Computed values

crystal; symmetry; system; method; remark; result; experiment
Rh₂Ga₂Ge; #164; -; r2SCAN+rVV10; -; density of states within about 0.2 eV of the Fermi level 0.450 states/eV per atom; -
SrCa₂Zn; #99; -; r2SCAN; -; volume 36.1 Å³/atom; -
Sc2B2AlN5; R3m; -; PBEsol; -; energy of formation -0.59 eV/atom; -
Cu₂NiSiO₄; #10; -; r2SCAN; -; largest spin moment on one atom 1.635 μB; -
SbN₂SeS; #12; -; rVV10; -; energy of formation -0.10 eV/atom; -
Ni9In2Sb; P-3m1; -; PBEsol; -; net moment 0.03 μB/atom; -
V₂CAl; #166; -; LDA; -; theoretical band gap 0.00 eV; V2CAl (MAX phase): band gap = 0 eV (metallic, no gap)
Cd3SnS3Te; R3m; -; evGW0@r2SCAN; -; theoretical smallest direct gap 2.527 eV; -
In₄PSb₃; #160; -; r2SCAN; -; volume 32.8 Å³/atom; -
NaMgRhH₆; #216; -; AM05; -; "hole mass (harmonic mean over directions) 0.722 m_e; shear modulus (Hill average) 34.14 GPa; Young's modulus (Hill average) 83.94 GPa; elastic constant C11 98.82 GPa; elastic constant C12 28.08 GPa"; -
Ti2AlO; P63/mmc; -; mBEEF; doubtful: it includes the strain energy of another functional's geometry; energy of formation -1.57 eV/atom; -
Sn₂GePb₂; #166; -; PBEsol; -; lowest optical phonon at the zone centre (negative if imaginary) 14.21 cm⁻¹; -
CsRbHfBr₆; #82; -; r2SCAN; doubtful; static permittivity 7.7; -
MgSc₂SeS₂Te; #1; -; PBEsol; -; energy of formation -1.31 eV/atom; -
SnPAsO₆; #149; -; r2SCAN; -; lowest optical phonon at the zone centre (negative if imaginary) -41.14 cm⁻¹; -
Hf₂Mo₂C₃N; #47; -; r2SCAN; -; volume 11.4 Å³/atom; -
BaSrPt; I4mm; -; PBEsol; -; "elastic constant C33 35.77 GPa; elastic constant C44 8.24 GPa; Drude plasma energy (along c) 2.526 eV; resistivity times mean free path, ρλ (along c) 33.49 10⁻¹⁶ Ω m²; Poisson's ratio (Hill average) 0.300; longitudinal speed of sound in a polycrystal 2.486 km/s"; -
In₃As₂Sb; #157; -; PET-OMat-S (machine-learned potential); without LO-TO splitting; top optical phonon 205 cm-1; -
SiGe7; P-4m2; -; HSE06; -; "lattice constant a 4.000 Å; lattice constant c 11.27 Å; density 4.939 g/cm³; mean distance to the nearest neighbour 2.441 Å; shortest distance from Si to its first shell of neighbours 2.420 Å; longest distance from Si to its first shell of neighbours 2.420 Å"; -
SrTlB₂O₆; #148; -; OFR2; -; energy of formation -1.99 eV/atom; -
ScRhPt₂; #123; -; HSE06; -; "elastic constant C13 162.6 GPa; elastic constant C33 329.2 GPa; elastic constant C44 138.5 GPa; Poisson's ratio (Hill average) 0.279; longitudinal speed of sound in a polycrystal 5.020 km/s; transverse speed of sound in a polycrystal 2.778 km/s"; -
Ta₂WVC₄; #25; -; PBEsol; -; energy of formation -0.20 eV/atom; -
Ag5Cu3; P4/mmm; -; PET-OMAD-S (machine-learned potential); -; volume 14.7 Å³/atom; -
CuAgIn₂S₂Se₂; #1; -; MACE-MPA-0 (machine-learned potential); -; lowest optical phonon at the zone centre (negative if imaginary) 43.89 cm⁻¹; -
Mg3Zn2S5; R3m; on the lattice of Cd3Zn2S5; r2SCAN; without LO-TO splitting; top optical phonon 381 cm-1; -
LiNi2P2; Fmmm; -; r2SCAN; -; theoretical band gap 0.00 eV; -
YVS₄; #2; at 1 gigapascals; BEEF-vdW; -; theoretical band gap 1.31 eV; -
Sc₂NiZn; #38; -; r2SCAN; -; lowest optical phonon at the zone centre (negative if imaginary) 135.6 cm⁻¹; -
Zn₂SSe; #115; under biaxial strain of +0.8% in the (001) plane; r2SCAN; -; strain normal to the (001) plane -0.961 %; -
CaMgSi; F-43m; -; PBEsol on HSE06 bands+SOC; -; "electron mobility at 300 K (mean over directions) 208.9 cm²/(V s); hole mobility at 300 K (mean over directions) 12.43 cm²/(V s)"; -
Ba2CrSbO6; Fm-3m; +1.5% biaxial strain in the (111) plane; HSE06; -; "largest spin moment on one atom 2.642 μB; energy relative to the unstrained cell 6.393 meV/atom; mean in-plane stress, positive in tension 5.133 GPa"; -
GeAs₂Te₄; #166; -; GW (G0W0 from r2SCAN); doubtful; theoretical band gap 0.42 eV; -